compound & symmetry & system & method & remark & result & measured \\
\hline
Fe4Ni & C2/m, #12 & - & AM05 & - & magnetization M 2.06 Bohr magnetons per atom & Fe0.8Ni0.2 (alloy): saturation moment per atom = 2.22 μB \\
B2 RhAl & Pm-3m & - & RPBE & - & density of states within about 0.4 eV of the Fermi energy 0.301 states/eV per atom & - \\
MoRuSi & F-43m & (110) surface, 6.1 Å film & PBEsol & - & E_vac − E_F 4.39 eV & - \\
Na6AuAgO4 & Cmmm, #65 & - & MACE-MPA-0 (machine-learned potential) & - & V/N 18.6 Å3/atom & - \\
Nb2CN & R-3m & neutral C-on-N antisite, 28-atom cell, from the pure elements & PET-OMAD-S (machine-learned potential) & - & E_f 1.35 eV & - \\
epsilon-Lu2S3 & - & (0001)-oriented surface, 12.0 Å film & HSE06@PBE & - & calculated band gap 3.30 eV & bulk Lu2S3 (corundum, R-3c): band gap = 3.18 eV \\
GaAlPSb & P3m1 & (11-20) surface, 4.1 Å film & HSE06 & - & calculated band gap 2.26 eV & - \\
chalcopyrite CuAlSe2 & - & Cu_Al^{0}, 32-atom cell & WC & - & total magnetic moment per cell 0.025 μB; largest single-site spin moment (m_max) 0.002 μB & - \\
Cs2Se3 & Cmc21 & (100) surface, 4.1 Å film & PW91 & - & conduction band minimum below the vacuum level 3.10 eV & - \\
WMoS2Se2 & Pm, #6 & 2D slab, 2 layers & PBE+D3(BJ) & - & cleaving energy 0.56 J m-2 & - \\
TlSe-type TlInTe2 & I4/mcm & (101) surface, 8.1 Å film & PET-OMat-S (machine-learned potential) & - & surface formation energy 0.28 J m-2 & - \\
FeCoC2O6 & R-3, #148 & Ga_Co, 1 in 4 & LDA & doubtful & density of states within about 0.4 eV of the Fermi energy 0.630 states/eV per atom; spin polarization around the Fermi energy -93.44 % & - \\
ordered Sn0.5Ge0.5O2 & Cmmm, #65 & (100)-oriented surface, 12.9 Å film & PBE+D3 & doubtful: it includes the strain energy of another functional's geometry & surface formation energy 1.22 J m-2 & - \\
Fe2CoAu & Pmmm, #47 & (110)-oriented surface, 8.5 Å film & EAM (force field) & - & surface formation energy 1.43 J m-2 & - \\
ordered Ge0.1Si0.9 & Cm, #8 & - & r²SCAN & - & cell parameter a 12.81 angstrom; unit cell dimension b 3.865 angstrom; length of lattice vector c 9.462 angstrom; lattice parameter β (conventional cell) 119.5 degrees & - \\
Zn4HfSnO8 & F-43m, #216 & - & PBEsol & - & compression modulus 170 GPa & - \\
WPt6Al6 & Cm & neutral Al vacancy (site 1 of 4), 26-atom cell, from the pure elements & PBE & doubtful: it includes the strain energy of another functional's geometry & E_f 1.49 eV & - \\
hafnon (HfSiO4) & - & N_O, 1 in 24 & SevenNet-l3i5 (machine-learned potential) & - & energy of substitution 5.52 eV & - \\
SrSi2 & - & film with its surfaces parallel to the (001) planes, about 8 Å thick, with Ga for the outermost Si & PBEsol & - & E_vac − E_F 3.17 eV & - \\
zircon-type CaCrO4 & - & (110)-oriented surface, 5.2 Å film & PBE & doubtful & ionization potential 7.49 eV & - \\
VNiP & F-43m, #216 & (110)-oriented surface, 7.6 Å film & PBEsol & - & surface formation energy 1.57 J m-2 & - \\
VTaC2 & - & film with its surfaces parallel to the (11-20) planes, about 9 Å thick ({110} on the underlying cubic axes), with W for the outermost V & PBEsol & - & E_vac − E_F 4.58 eV & - \\
Co2Pd & Immm, #71 & - & SevenNet-0 (machine-learned potential) & doubtful: it relaxed to a cell whose proportions differ from the given one's by over 8% & V/N 12.8 Å3/atom & - \\
HfSnGe2O8 & C222, #21 & - & PBE & - & CBM effective mass 0.33 mₑ & - \\
ordered Sn0.5Ge0.25Si0.25 & R3m, #160 & (11-20)-oriented surface, 8.6 Å film, hydrogen-capped & HSEsol & - & calculated band gap 1.51 eV & - \\
TiNbO4 & I-4m2 & (100) surface, 7.8 Å film & PBE & doubtful: it includes the strain energy of another functional's geometry & surface formation energy 0.54 J m-2 & - \\
Hg5S3Se2 & R3m & - & PBEsol & - & V/N 26.8 Å3/atom & - \\
ordered Ga0.5Al0.5P & P-4m2, #115 & - & SevenNet-l3i5 (machine-learned potential) & - & c44 54.65 GPa; ν_VRH 0.285; polycrystalline P-wave velocity 6.521 km s⁻¹; isotropic aggregate V_S 3.578 km s⁻¹; Debye temperature (elastic) 431.7 K & - \\
Nb2V2CN3 & Cm & (010) surface, 4.6 Å film & PBE & - & density of states within about 0.2 eV of the Fermi energy 0.627 states/eV per atom & - \\
Ga3AsSb2 & Imm2, #44 & (010)-oriented surface, 12.9 Å film & LDA & doubtful: it includes the strain energy of another functional's geometry & surface formation energy 0.65 J m-2 & - \\
TiSi2 & - & film with its surfaces parallel to the (001) planes, about 11 Å thick, with Ta for the outermost Ti & PBEsol & - & density of states within about 0.2 eV of the Fermi energy 0.718 states/eV per atom & - \\
In3GaSe4 & P3m1 & neutral Ga vacancy (site 2 of 2), 48-atom cell, from the pure elements & PBE+D3(BJ) & - & E_f 2.06 eV & - \\